- Pb4ZrTi3O12 (space group I4mm), Al on Ti's site, site 4b at 0 0.5 0.27: r²SCAN with HSE06 band edges (remark: further charges may be stable) free-to-bound emission linewidth at 300 K (electron capture in charge state 0) 0.58 eV
- BeCdS₂ (space group #122), vanadium replacing cadmium: r²SCAN with HSE06 band edges luminescence band width at 300 K for capture of a hole by the defect with charge 0 0.44 eV
- ordered Mg₀.₅Zn₀.₅Se (space group #33), magnesium-site vacancy (V_Mg): r²SCAN+rVV10 with HSE06 band edges free-to-bound emission linewidth at 300 K (electron capture in charge state -1) 0.36 eV
- BaWO4 (space group P21/c), N on O's site, site 4e at 0.22 0.73 0.55: r²SCAN with HSE06 band edges free-to-bound emission linewidth at 300 K (electron capture in charge state 0) 0.72 eV